Computed values

Calculations on NbV3S4Se4 [P3m1] with DFT-LDA yield a magnetization M of 0.2 μB/atom.
Calculations on InWO₃ [Pm3̄m] (-1.5% uniaxial strain along [001]) with PET-OMat-S (machine-learned potential) yield an atomic volume of 13 Å^3/atom.
With Stillinger-Weber (force field), we obtain for Cd₂Zn₂S₃Se [P3m1] an atomic volume of 23 Å^3/atom.
Calculations on a two-dimensional crystal of CaH₂O₂ (+3% biaxial strain in its plane) with HSE06@PBE yield an ionization potential of 6.4 eV.